crystal, space group, case, method, remark, result
zinc-blende ZnTe, -, "interstitial Al diffusion, 3+ charge state", HSE06, "In r2SCAN a form with the displaced host atom further from the guest, or the host further rearranged, lies up to 0.5 eV below the lowest compact form; this method missed its lab check", 3D migration barrier 0.99 eV
chalcopyrite ZnGeN2, -, "(110) facet, N-terminated, with ZnGe beneath, from the bulk band edges", r²SCAN, -, conduction band minimum below the vacuum level 4.14 eV
alpha-Al2O3, R-3c, Y-on-Al substitution adjacent to interstitial O, HSE06, -, "pairing energy (Y_Al^{+1} + O_i^{+1} -> (Y_Al-O_i)^{+2}, positive = bound) 0.42 eV; pairing energy (Y_Al^{0} + O_i^{+1} -> (Y_Al-O_i)^{+1}, positive = bound) 0.60 eV; pairing energy (Y_Al^{0} + O_i^{0} -> (Y_Al-O_i)^{0}, positive = bound) 0.64 eV"
moganite (SiO2), -, "O vacancy, site 8f at 0.21 0.43 0.69", DD-RSH-CAM, further charges may be stable, transition level (+2/0) above E_v 4.56 eV; transition level (+2/0) below E_c 6.32 eV
ZnBe3Te4, P-43m, interstitial H, HSE06, -, transition level (+1/−1) above E_v 0.77 eV; transition level (+1/−1) below E_c 1.94 eV
TeSeO4, Cc, "neutral O vacancy, site 4a at 0.31 0.11 0.31, O-rich", r²SCAN, -, formation energy before geometry optimization 2.62 eV; total magnetic moment change ΔM 0.0 μB
Cu2In2SeS3, C2, "Se vacancy, in the growth that favours it most", r2SCAN with HSE06 band edges, further charges may be stable, "E_f(q = 0, E_F = E_VBM) 1.06 eV"
bulk 2H-MoS2, P63/mmc, "interstitial B diffusion, 1- charge state", HSE06, -, barrier to migration along the (0 0 1) plane 1.20 eV